Simulation summary

| Crystal | Space group | Method | Result |
|---|---|---|---|
| FePd4Cu | #65 | r2SCAN | site-resolved magnetic moment (Fe) 3.52 Bohr magnetons; site-resolved magnetic moment (Cu) 0.06 Bohr magnetons |
| PdAsSe4 | #10 | r²SCAN+rVV10 | shortest Pd–Se bond length 2.52 Å; shortest As–Se bond length 2.56 Å |
| HfNiRhAu | #47 | r2SCAN | elastic stiffness C11 295 GPa; elastic stiffness C12 162 GPa; elastic stiffness C13 161 GPa; elastic stiffness C22 310 GPa; elastic stiffness C23 151 GPa; elastic stiffness C33 301 GPa |
| Sc2FeGeSi | #12 | r2SCAN | Sc 3d partial density of states at the Fermi level per eV per Sc atom 0.46; Fe 3d partial density of states at the Fermi level per eV per Fe atom 0.51; Ge 4s partial density of states at the Fermi level per eV per Ge atom 0.009; Ge 4p partial density of states at the Fermi level per eV per Ge atom 0.093; Si 3p partial density of states at the Fermi level per eV per Si atom 0.098 |
| K2PuW3O12 | #166 | r2SCAN | shortest W–O bond length 1.89 Å; shortest Pu–O bond length 2.21 Å; shortest K–O bond length 2.81 Å |
| TlPuBr5 | #15 | r²SCAN+U | volume per atom 39 A^3/atom |
| Fr2WF7 | #15 | r²SCAN+U | formation enthalpy -3.0 eV atom⁻¹ |
| Ba2Ag5Ga5 | #38 | r2SCAN | elastic stiffness C44 25.9 GPa; elastic stiffness C55 34.2 GPa; elastic stiffness C66 26.0 GPa |
| LaCoPO | #129 | r2SCAN | n(La 5d) per atom summed over filled states 1.4; occupied La 5d band centre relative to EF -4.15 eV; n(La 4f) per atom summed over filled states 0.2; occupied La 4f band centre relative to EF -3.27 eV; n(Co 3d) per atom summed over filled states 8.0; occupied Co 3d band centre relative to EF -2.19 eV |
| Pb2(C2O4)Br2 | #12 | r²SCAN+rVV10 | me* (DOS) 5.8 m_0; conduction band effective density of states Nc at room temperature 3.5e+20 per cm³; energy separation between the two lowest conduction bands 1.01 eV; mh* 1.1 m_0; hole DOS effective mass 3.2 m_0; effective DOS Nv (T = 300 K) 1.4e+20 per cm³ |
| RbNa2LiCl4 | Cmcm | r²SCAN+rVV10 shifted to the HSE06 gap | direct absorption edge (α = 1 μm⁻¹) 6.64 eV; computed optical absorption onset relative to Eg 0.07 eV; direct absorption edge (α = 10 μm⁻¹) 7.38 eV; absorption coefficient at 589 nm from direct transitions 0.00 per μm; η_max of an ideal 0.5 μm thick solar cell (direct transitions only) 0.0 % |
| BaPd2Sb2 | #129 | r2SCAN | optical absorption per unit volume of a small spherical particle in water between 400 and 700 nm 27 μm²/μm³; optical absorption per unit volume of a small spherical particle in water between 700 and 1350 nm 7.6 μm²/μm³ |
| Nb7Rh | R-3m | r2SCAN | volume per atom 17 A^3/atom |
| Sr2Cu2NpSe5 | #12 | r²SCAN+rVV10 | spacing between the uppermost valence band and the next one of like spin 0.01 eV |
| RbAt | #225 | r²SCAN+rVV10 | average electron effective mass 0.29 m_0 |
| MnNi6Sn | #187 | r2SCAN | dNN(Ni–Ni) 2.45 Å; shortest Mn–Ni bond length 2.58 Å; shortest Ni–Sn bond length 2.58 Å |